First-principles data

| Crystal | Space group | Case | Functional | Remark | Result |
|---|---|---|---|---|---|
| trigonal Te | P3121 | interstitial Mo | HSE06 | an unsure finite-size correction; a lower state may be missing; a charge may not be stable; this method missed its lab check on levels | emission width at 300 K (electron capture at charge +2) 0.18 eV |
| rutile GeO2 | P42/mnm | vanadium (V, which isn't a vacancy) on Ge's site | DD-RSH-CAM | this method missed its lab check on levels | emission width at 300 K (hole capture at charge -1) 0.74 eV |
| HfZrO4 | P-1 | Rh on Hf's site, an ordered alloy | DD-RSH-CAM | - | emission width at 300 K (electron capture at charge 0) 0.64 eV |
| orthorhombic N5Ta3 | Cmcm | Mn-for-Ta substitution, 8f Wyckoff site, 6 N neighbours, mean distance 2.09 Å | DD-RSH-CAM | a lower state may be missing; this method missed its lab check on levels | emission width at 300 K (electron capture at charge -1) 0.56 eV |
| zinc blende SZn | F-43m | As-for-Zn substitution | DD-RSH-CAM | - | emission width at 300 K (hole capture at charge 0) 0.52 eV |
| MgZnSe2 | P-4m2 | Sc on Zn's site, an ordered alloy | DD-RSH-CAM | this method missed its lab check on levels | emission width at 300 K (hole capture at charge 0) 0.33 eV |
| GaAl3P4 | P-43m | K on Ga's site, an ordered alloy | HSE06 | - | emission width at 300 K (electron capture at charge -1) 0.26 eV |